Calculated properties

compound	case	functional	remark	result
amorphous SiO2 with 4.1×10¹⁴ OH/cm²	reaction O-[C3H9Si]* + AlEt3 → O-AlEt2* + [C3H9Si]Et (AlEt3 = triethylaluminium) at a full inhibitor layer of (dimethylamino)trimethylsilane (bound by SiMe3(NMe2) + H* → SiC3H9* + C2H7N; 2.8 per nm²), 1.45 nm² cell, gas at 10 Pa	transition-state theory on ωB97M-V//r2SCAN+rVV10	not checked against measurements; one patch of a glass that a learned potential made; the slab has a lower form; with estimated vibrations	lg(r_net / s⁻¹) per site, competing pathways excluded, T = 150 °C -16.9; lg(r_net / s⁻¹) per site, competing pathways excluded, T = 250 °C -14.3; lg(r_net / s⁻¹) per site, competing pathways excluded, T = 350 °C -12.6
amorphous Si3N4 with 4.3 NH2 and 4.3 NH per nm²	reaction N-H* + HfCpCl3 → N-Hf(C5H5)Cl2* + HCl (HfCpCl3 = trichloro(cyclopentadienyl)hafnium) at a full inhibitor layer of acetic acid (bound by AcOH + NH2* → C2H3O2* + NH3; 4.3 per nm²), 1.16 nm² cell, gas at 10 Pa	transition-state theory on r2SCAN+rVV10	not checked against measurements; its edge-sharing tetrahedra may be unusually reactive; one patch of a glass that a learned potential made; the slab has a lower form; with estimated vibrations	lg(r_net / s⁻¹) per site, competing pathways excluded, T = 150 °C -12.9; lg(r_net / s⁻¹) per site, competing pathways excluded, T = 250 °C -11.2; lg(r_net / s⁻¹) per site, competing pathways excluded, T = 350 °C -10.0
bare W(110)	reaction Hf(OiPr)4 → C12H27HfO4* + H* (by C-H scission; Hf(OiPr)4 = tetraisopropoxohafnium) at a full inhibitor layer of butanethiol (bound by BuSH → C4H9* + S* + ½ H2; 2.7 per nm²), less one molecule per cell,, 1.48 nm² cell, gas at 10 Pa	transition-state theory on optB88-vdW//r2SCAN+rVV10	not checked against measurements; a higher saddle may lie on the way; an unconfirmed saddle; assumes that the H is carried off; no path to this product was searched; the inhibitors move aside, over an unknown barrier; with estimated vibrations	lg(r_net / s⁻¹) per site, competing pathways excluded, T = 150 °C -1.8; lg(r_net / s⁻¹) per site, competing pathways excluded, T = 250 °C 0.9; lg(r_net / s⁻¹) per site, competing pathways excluded, T = 350 °C 2.3
amorphous HfO2 with 6.7×10¹⁴ OH/cm²	reaction butanal → C4H7O* + H* (as an enolate), 1.19 nm² cell, gas at 10 Pa	transition-state theory on optB88-vdW//r2SCAN+rVV10	r2SCAN+rVV10 missed its lab check on sticking probabilities; a by-product's leaving isn't counted; one patch of a glass that a learned potential made; the product can fall back, so it assumes a further step that takes 1 s	lg(r_net / s⁻¹) per site, competing pathways excluded, T = 150 °C -3.6; lg(r_net / s⁻¹) per site, competing pathways excluded, T = 250 °C -5.3; lg(r_net / s⁻¹) per site, competing pathways excluded, T = 350 °C -6.6; lg(r_net / s⁻¹) per site, competing pathways excluded, T = 450 °C -7.5
clean ruthenium (0001) surface	reaction Ru(cymene)(chd) → C16H21Ru* + H* (by C-H scission; Ru(cymene)(chd) = (1,3-cyclohexadiene)(p-cymene)ruthenium) at a full inhibitor layer of butanethiol (bound by BuSH → C4H9S* + ½ H2; 5.7 per nm²), 1.57 nm² cell, gas at 10 Pa	transition-state theory on rev-vdW-DF2//r2SCAN+rVV10	not checked against measurements; from a constrained structure, not a true saddle; the final products' energy is unknown; with estimated vibrations	lg(r_net / s⁻¹) per site, competing pathways excluded, T = 150 °C -77.5; lg(r_net / s⁻¹) per site, competing pathways excluded, T = 250 °C -63.3; lg(r_net / s⁻¹) per site, competing pathways excluded, T = 350 °C -53.5